Simulation summary

Within r2SCAN, antiperovskite Fe3SnC is found to have an average Fe Bader charge of 0.45 e, an average Sn Bader charge of 0.06 e and an average C Bader charge of -1.42 e.